First-principles data

Formula & Symmetry & Theory & Largest Pockels coefficient [pm/V] & Largest n3r [pm/V] & Largest n3r over the permittivity along the field [pm/V] \\
\hline
CdAl4As4Se & R3m & r²SCAN & 1.74 & 39.9 & 3.79 \\